First-principles data

A two-dimensional crystal of BiSbSe$_2$Te in R3m (2 ML) was studied in PBE+D3(BJ), where its E$_{vac}$ − E$_{VBM}$ equals 5.29 eV.
Within rev-vdW-DF2, a two-dimensional crystal of GeSb$_2$SeTe$_3$ in Cm (layer number N = 1) (remark: doubtful) is found to have an electron affinity of 4.69 eV.
Within PBE, the Al$_3$Cu(110) surface in P4/mmm (film thickness 3.9 Å) (remark: doubtful: it includes the strain energy of another functional's geometry) is found to have a surface formation energy of 1.15 J/m².
HfZrO$_4$ (HZO) in C2/m was studied in HSE06@PBE, where its calculated direct gap E$_g$,dir equals 6.240 eV.
Within PBEsol, the CuAuSb$_2$(10$\bar{1}$0) surface in P$\bar{3}$m1 (film thickness 7.4 Å) is found to have a mean nearest-neighbour (NN) spacing of 2.620 angstrom, a z$_{max}$ − z$_{min}$ of the slab's atomic positions of 5.869 angstrom and a minimum interatomic distance of 2.578 angstrom.
Within HSE06@PBE, InB$_2$N$_3$ in R$\bar{3}$c is found to have a calculated electronic band gap of 3.19 eV.
VTa$_2$TiO$_8$ in P2/m was studied in PET-OMat-S (machine-learned potential), where its average volume per atom equals 11.7 Å³ per atom.
Within PBE, the NiPtHf$_2$Ge$_2$(11$\bar{2}$0) surface in R3m (film thickness 6.3 Å) (remark: doubtful: it includes the strain energy of another functional's geometry) is found to have a surface formation energy of 1.98 J/m².
the Al$_2$ScInO$_6$(010) surface in P2$_1$/c (film thickness 7.7 Å) was studied in SevenNet-0 (machine-learned potential), where its surface formation energy equals 0.98 J/m².
Within WC, a (0001) thin film of AgAu$_2$ (~14 Å thick ({111} of the parent cubic lattice), outermost Au replaced by Pd) is found to have a vacuum work function of 5.32 eV.
Within r²SCAN, a tantalum atom occupying a tungsten lattice site (Ta$_\text{W}$) in TiWSiGe in Pmm2 (site fraction 1/8) is found to have an energy of substitution of -0.59 eV.
A neutral O vacancy (site 6 of 6) in monoclinic WO3 in P21/c (32-atom cell) was studied in PBE (remark: doubtful), where its calculated largest spacing between adjacent energy levels near the Fermi level equals 0.938 eV. Measurements on undoped WO3 (P21/c) find a band gap of 2.7 eV.
Mn substituting for Zn (site 3 of 3) in MgZn3O4 in P3m1 (1 in 12) was studied in PBEsol, where its net spin magnetic moment per cell equals 4.94 μB and its highest spin magnetic moment among all atomic sites equals 4.264 μB.
Bi$_4$O$_4$IBr$_3$ in Pm was studied in LDA (remark: doubtful: it includes the strain energy of another functional's geometry), where its enthalpy of mixing ΔH$_{mix}$ from the Pnma end members BiOBr and BiOI equals 6.225 meV per atom.
Within PBEsol, a hafnium atom occupying a tantalum lattice site (Hf$_\text{Ta}$) in AlB2-type tantalum diboride in P6/mmm (+0.75% (0001) epitaxial strain, dopant fraction 1/8) is found to have a density of states N(E) averaged over approximately E$_F$ ± 0.4 eV of 0.311 states/eV per atom.
Within PBEsol, the Ga$_4$C$_3$(11$\bar{2}$0) surface in R$\bar{3}$m (film thickness 5.1 Å) is found to have a mean nearest-neighbour (NN) spacing of 1.957 angstrom, a z$_{max}$ − z$_{min}$ of the slab's atomic positions of 3.832 angstrom and a minimum interatomic distance of 1.915 angstrom.